Crystal, Symmetry, Case, Method, Remark, Magnetization M [Bohr magnetons per atom]
CrCo3, P63/mmc, "(0001)-oriented surface, d_slab = 7.8 Å", r2SCAN, doubtful, 0.90